DFT (PBEsol) run on OH-terminated α-cristobalite SiO₂(101) with 4.9 single Si-OH groups per nm², band of the Si-O stretch of O bonded to Mg and Si (one mode per cell) at the reacting site after the step Mg-O-H* + HfCl4 → Mg-O-HfCl3* + HCl (earlier: MgCp2 binds at O-H and loses Cp as CpH, then H2O replaces the grafted group's Cp with OH, releasing CpH), computational cell 1.6 nm² in area (remark: not checked against measurements; the product may have lower forms; rough, from few k-points) finished: IR band intensity per simulation cell (sum over both field directions parallel to the surface) = 250 km/mol